Simulation summary

DD-PBE0 on HSE06 geometries run on monoclinic HfO2, vacancy–scandium complex (Va_{O}–Sc_{Hf}), charge +2, spin 1/2, on the O site with 3 Hf at a mean 2.08 Å, about C1 symmetry, nucleus: Hf with 7 O at 2.04 to 2.26 Å, 4.61 Å from the atom with the most spin finished: net spin on the atom (in its Voronoi cell) = 0.002 electrons
HSE06 run on sapphire (Al2O3), yttrium–magnesium complex (Y_{Al}–Mg_{Al}), charge +1, spin 1, about C1 symmetry, nucleus: Y with 8 O at 2.07 to 3.04 Å, part of the defect, 3.11 Å from the atom with the most spin finished: net spin on the atom (in its Voronoi cell) = 0.012 electrons, net s spin on the atom (in its PAW sphere) = 0.002 electrons, net p spin on the atom (in its PAW sphere) = 0.020 electrons, net d spin on the atom (in its PAW sphere) = 0.014 electrons, net f spin on the atom (in its PAW sphere) = 0.004 electrons
HSE06 run on Si, nickel–indium complex (Ni_{i}–In_{Si}), charge 0, spin 1/2, about Cs symmetry, nucleus: Si with 4 Si at 2.34 to 2.36 Å, 4.51 Å from the atom with the most spin, mean of 2 alike finished: net spin on the atom (in its Voronoi cell) = 0.018 electrons, net s spin on the atom (in its PAW sphere) = 0.001 electrons, net p spin on the atom (in its PAW sphere) = 0.004 electrons, net d spin on the atom (in its PAW sphere) = 0.002 electrons
PBEsol on HSE06 geometries run on GaP, vacancy–tellurium complex (Va_{P}–Te_{P}), charge +1, spin 1/2, about C1 symmetry, nucleus: Ga with 2 P at 2.41 to 2.43 Å, 1 Ga at 2.70 Å and 1 Te at 2.89 Å, 3.46 Å from the atom with the most spin (remark: this charge is never the stable one) finished: net spin on the atom (in its Voronoi cell) = 0.070 electrons
r²SCAN on HSE06 geometries run on 4H-SiC, nitrogen–carbon complex (N_{C}–C_{Si}), 4H polytype, charge 0, spin 1/2, on the hexagonal site of C and the quasi-cubic site of Si, about Cs symmetry, nucleus: C with 3 C at 1.57 Å, part of the defect and with the most spin finished: net spin on the atom (in its Voronoi cell) = 0.596 electrons
PBEsol on HSE06 geometries run on zinc-blende SiGe in F-43m, cubic, manganese-on-silicon substitution (Mn_{Si}), an ordered alloy, charge 0, spin 3/2, about C3v symmetry, nucleus: Si with 4 Ge at 2.37 to 2.40 Å, 4.01 Å from the atom with the most spin, mean of 3 alike (remark: may be spin-contaminated; sensitive to the k-mesh) finished: net spin on the atom (in its Voronoi cell) = 0.013 electrons
PBEsol on HSE06 geometries run on Ge, gallium-vacancy complex (Va_{Ge}–Ga_{Ge}), at the measured lattice, charge -2, spin 1/2, about Cs symmetry, nucleus: Ge with 4 Ge at 2.45 to 2.48 Å, 4.29 Å from the atom with the most spin, mean of 2 alike (remark: probably depends on the cell's size; sensitive to the k-mesh) finished: net spin on the atom (in its Voronoi cell) = 0.018 electrons
DD-PBE0 on HSE06 geometries run on cubic Y2O3 in Ia-3, interstitial H next to interstitial H, charge +1, spin 1/2, about C1 symmetry, nucleus: Y with 6 O at 2.28 to 2.30 Å and 1 H at 2.44 Å, 2.44 Å from the atom with the most spin (remark: this charge is never the stable one) finished: net spin on the atom (in its Voronoi cell) = -0.002 electrons
r²SCAN on HSE06 geometries run on ZrHfO4 in Pc, monoclinic, lanthanum–carbon complex (La_{Zr}–C_{O}), polar orthorhombic phase, Hf and Zr in alternate (001) planes, charge 0, spin 1/2, on the O site with 1 Hf and 2 Zr at a mean 2.11 Å, about C1 symmetry, nucleus: C with 1 O at 1.44 Å, 1 Hf at 2.16 Å, 2 Zr at 2.18 to 2.88 Å and 1 La at 2.53 Å, part of the defect and with the most spin finished: net spin on the atom (in its Voronoi cell) = 0.679 electrons
r²SCAN on HSE06 geometries run on monoclinic ZrO2, oxygen–silicon complex (O_{i}–Si_{Zr}), charge +1, spin 1/2, about C1 symmetry, nucleus: O with 1 O at 1.32 Å, 1 Si at 1.85 Å and 1 Zr at 2.71 Å, part of the defect and with the most spin finished: net spin on the atom (in its Voronoi cell) = 0.486 electrons
PBEsol on HSE06 geometries run on HfSiO4 in I41/amd, Sb on Hf's site, charge -2, spin 1/2, about D2d symmetry, nucleus: Si with 4 O at 1.61 to 1.63 Å, 3.66 Å from the atom with the most spin, mean of 4 alike (remark: this charge is never the stable one) finished: net spin on the atom (in its Voronoi cell) = 0.001 electrons
DD-PBE0 on HSE06 geometries run on quartz (SiO2) in P3221, trigonal, gallium–gallium complex (Ga_{Si}–Ga_{Si}), charge -1, spin 1/2, about C1 symmetry, nucleus: Si with 4 O at 1.59 to 1.62 Å, 3.4 Å from the atom with the most spin finished: net spin on the atom (in its Voronoi cell) = 0.000 electrons